cubic diamond (C), Feᵢ center, neutral defect with 2 unpaired electrons
functional: hybrid DFT (HSE06)
remark: from a small supercell, whose images affect the defect strongly
5th to 7th shortest Fe–C interatomic distance: 1.84 angstrom
Fe–C stretching force constant for the 5th to 7th nearest C atoms: 18.1 eV/Å²
8th to 10th shortest Fe–C interatomic distance: 2.00 angstrom
Fe–C stretching force constant for the 8th to 10th nearest C atoms: 10.1 eV/Å²

3C-SiC, Fe_Si center, -1 charge state with 5 unpaired e⁻
functional: hybrid DFT (HSE06)
remark: its small supercell probably lowers the symmetry
iron–carbon distance for the 4 closest carbon neighbors: 2.00 angstrom
Fe–C bond-stretching stiffness for each of the 4 C atoms closest to Fe: 9.0 eV/Å²